an O vacancy with added H near the interface of amorphous La2O3 on amorphous SiO2, 0.5 Å into the amorphous La2O3 from interface 1; r2SCAN (remark: one site in one model; the defect moves or rebonds away from this site; a lower state of another sort isn't counted; a lower structure may be missing; the passivant doesn't stay bonded at the defect; a nearby site is lower; includes a wider rearrangement of the stack; an unsure charge correction; not checked against measurements); E_B, positive when bound, relative to interstitial H 3.5 Å deep in amorphous SiO2, E_F = E_VBM of amorphous La2O3 0.76 eV
surface-fluorinated monoclinic ZrO2(-111) (F coverage: 18.0 atoms/nm²), reaction Zr* + 4 F* + 2 Ga(NMe2)3(g) → Zr vacancy + ZrF2(NMe2)2(g) + 2 GaF(NMe2)2(g) at a top Zr atom (originally bonded to 6 F; already out on the surface, 6.4 Å from its lattice site), 1.33 nm² cell of a rebuilt version of the surface; ωB97M-V//r2SCAN+rVV10 (remark: r2SCAN+rVV10 missed its lab check on which materials etch; the surface has many rebuilt forms, and lower ones may exist; the surface is metastable, as it has a lower form); overall reaction energy per atom removed 3.48 eV
amorphous InZnO_x (In/Zn = 5/1), In atom (bonded to 5 O; to 4 O without the defect; 2.99 Å from the defect) at an O vacancy (charge +2; the missing O was bonded to 3 In; nearest metals In at 2.3 Å, In at 2.5 Å, In at 3.0 Å, In at 3.6 Å and In at 3.7 Å); r2SCAN (remark: such values missed their lab check, which had only other elements; a learned potential made the glass; includes a lasting rearrangement of the glass); ¹¹⁵In C_Q -286 MHz; η_Q 0.45
H at an interstitial site in amorphous In-Hf-Zn oxide (In:Hf:Zn = 3:1:2 at. ratio), structure 5, 145 atoms per cell; r2SCAN + transition-state theory (remark: a learned potential made the glass; the activation energy is too high, to judge by measurements on In-Ga-Zn oxides); base-10 logarithm of the defect diffusivity in cm²/s at 100 °C, Fermi energy at the conduction band edge, with trapping at charge -1 -19.1; base-10 logarithm of the defect diffusivity in cm²/s at 200 °C, Fermi energy at the conduction band edge, with trapping at charge -1 -15.4; base-10 logarithm of the defect diffusivity in cm²/s at 300 °C, Fermi energy at the conduction band edge, with trapping at charge -1 -13.0; base-10 logarithm of the defect diffusivity in cm²/s at 400 °C, Fermi energy at the conduction band edge, with trapping at charge -1 -11.3